Calculated properties

compound, space group, functional, result
triclinic CoPd2Ge8, No. 2, r2SCAN+rVV10, DOS near EF (about ±0.4 eV) 0.368 states/eV per atom
orthorhombic MnFe2Pt4Ni4, No. 71, optPBE-vdW, magnetization M 1.17 μB per atom